SevenNet-l3i5 (machine-learned potential) gives As(N) (next to 3 Sc and 3 Zr) in Sc3Zr5N8 [R-3m] (site fraction 1/16) a ΔE_sub of 3.56 eV.
PBEsol gives MgTl2SiSe4 [I-42m] a bulk elastic modulus of 31 GPa.